r2SCAN+rVV10 with HSE06 band edges gives Ni3C(10-14) (R-3c)/K2SiF6(110) (Fm-3m) (remark: this method failed a lab check: a barrier's change between two metals on one substrate) an electron barrier of 3.79 eV and a hole barrier of 6.42 eV.

r2SCAN+rVV10 gives I4/mcm BaTe2(112) on R-3m Ba2NF(0001) a work of separation of 0.94 J/m², a shortest distance across of 2.47 Å and an interface dipole of 0.53 eV.